Simulation summary

Crystal & Symmetry & System & Method & Remark & Energy of formation [eV] \\
\hline
tetragonal SrBa₃Li₂Na₂H₁₂ & P4̄m2 & neutral Li monovacancy, 40-atom cell, chemical potentials of the pure elements & SevenNet-0 (machine-learned potential) & - & 1.97 \\
YCu4Al8 & Immm & neutral Y-on-Al antisite (14-fold site), 26-atom cell, from the pure elements & DFT (PBE) & doubtful: it includes the strain energy of another functional's geometry & 1.18 \\
CuPt-ordered Ga₂PAs & - & neutral As on the P site, 28-atom cell, chemical potentials of the pure elements & r2SCAN meta-GGA & doubtful: it includes the strain energy of another functional's geometry & 0.12 \\
cubic magnesium silicide & Fm3̄m & neutral Mg monovacancy, silicon-rich, 24 atoms/cell & DFT (PBEsol) & doubtful & 1.67 \\
cubic cobalt & Fm3̄m & neutral interstitial Co, 27-atom cell, chemical potentials of the pure elements & DFT (PBEsol) & doubtful & 5.19 \\
Zr3S4Se2 & - & neutral Se vacancy in a sheet, 27-atom cell, from the pure elements & DFT-LDA & doubtful: it includes the strain energy of another functional's geometry & 2.54 \\
trigonal SnHf₃S₈ & P3̄m1 & neutral Hf monovacancy (site 1 of 2), 36-atom cell, chemical potentials of the pure elements & PBE+D3(BJ) & - & 7.33 \\
rhombohedral CrAgTe₂ & R3m & neutral C interstitial, 28-atom cell, chemical potentials of the pure elements & DFT-LDA & doubtful: it includes the strain energy of another functional's geometry & 2.90 \\